Compound; Symmetry; System; Theory; Computed VBM–CBM gap [eV]
Mg4ZnO5; I4/m, tetragonal; (100)-plane biaxial strain: +1.5%, cell clamped out of plane; HSE06; 5.0
LiAgCu; P3m1, trigonal; -; PBEsol; 0.0
Ta3Ag2; Fmmm, orthorhombic; -; HSE06; 0.0
HfTiSi2O8; I-4m2, tetragonal; -; r2SCAN; 3.0